Calculated properties

MgPo [F-43m], temperature: 300; Boltzmann equation in r2SCAN; mean lattice thermal conductivity at 300 K by the Boltzmann equation in r2SCAN 10.44 W/(m K); lattice thermal conductivity in its worst direction at 300 K by the Boltzmann equation in r2SCAN 10.44 W/(m K); ratio of the best direction's lattice thermal conductivity to the worst's at 300 K by the Boltzmann equation in r2SCAN 1.00; mean width of the phonons, as a share of their frequency, at 300 K by the Boltzmann equation in r2SCAN 1.7 %; share of the lattice thermal conductivity that is tunnelling between modes at 300 K by the Boltzmann equation in r2SCAN 1 %